Calculated properties

- ZnBeSe2 in P3m1: DFT (r2SCAN) r2SCAN gap without SOC 2.86 eV
- Na8GeO6 in P63cm, hexagonal: DFT (r2SCAN) r2SCAN gap without SOC 2.16 eV